Crystal	Symmetry	Case	Theory	Remark	Result
tetragonal ZrAl3	I4/mmm, tetragonal	D0₂₃, [001] tension, lattice free to relax in all other stress components	r2SCAN	-	spacing of the Al-Al neighbours stretched most by the load at 0% strain in tension 2.929 Å; spacing of the Al-Al neighbours stretched most by the load at 1% strain in tension 2.945 Å; spacing of the Al-Al neighbours stretched most by the load at 2.5% strain in tension 2.974 Å; spacing of the Al-Al neighbours stretched most by the load at 5% strain in tension 3.024 Å; spacing of the Al-Al neighbours stretched most by the load at 7.5% strain in tension 3.079 Å; spacing of the Al-Al neighbours stretched most by the load at 10% strain in tension 3.137 Å
Al3Sc	Pm-3m	L12 structure, under a constant hydrostatic tension of 2 GPa, in shear on (111) along [11-2], other stresses relaxed, stress and strain counted from the hydrostatic state	r2SCAN	-	Al–Al distance for the most elongated Al–Al neighbor pair under 0% shear strain 2.908 Å; Al–Al distance for the most elongated Al–Al neighbor pair under 1.4% shear strain 2.928 Å; Al–Al distance for the most elongated Al–Al neighbor pair under 3.5% shear strain 2.959 Å; Al–Al distance for the most elongated Al–Al neighbor pair under 7% shear strain 3.015 Å; Al–Al distance for the most elongated Al–Al neighbor pair under 10.5% shear strain 3.080 Å; Al–Al distance for the most elongated Al–Al neighbor pair under 12.2% shear strain 3.116 Å
TaAl3	I4/mmm	D022 structure, in compression along [110], other stresses relaxed	r2SCAN	-	Al–Al bond length (most elongated bond, 0% compressive strain) 2.710 Å; Al–Al bond length (most elongated bond, 0.8% compressive strain) 2.712 Å; Al–Al bond length (most elongated bond, 2% compressive strain) 2.715 Å; Al–Al bond length (most elongated bond, 4% compressive strain) 2.720 Å; Al–Al bond length (most elongated bond, 6% compressive strain) 2.724 Å; Al–Al bond length (most elongated bond, 8% compressive strain) 2.730 Å
cubic PtAl2	Fm-3m, cubic	fluorite structure, (001)[100] shear, other stress components relaxed	r2SCAN	past the first instability in r2SCAN	Al–Al distance for the most elongated Al–Al neighbor pair under 8.8% shear strain 3.192 Å